Q: What does r2SCAN on r2SCAN+rVV10 geometries give for a surface Cu atom (bonded to 8 Cu, and to Cl of the adsorbate; 0.1 Å above the adsorbate-free surface's top heavy atom) beside intact adsorbed MoO2Cl2 on bare Cu(100) surface (surface coverage 0.99 nm⁻²) (remark: at best metastable, as a reacted form is lower)?
A: The Bader charge of Cu (ground state) is 0.15 e and the Bader charge of Cu (with the core hole, counting its charge) is 0.64 e.

Task: estimate the r²SCAN result for the Cu-N pair (Cuᵢ–N_O) in monoclinic HfO₂ (P2₁/c, no. 14) (charge 0, on the O site with 4 Hf at 2.14 to 2.25 Å, atom: Cu with 3 O at 1.90 to 2.40 Å, 1 N at 1.92 Å and 5 Hf at 2.56 to 2.83 Å, part of the defect).
Answer: Bader charge of Cu (ground state) 0.57 e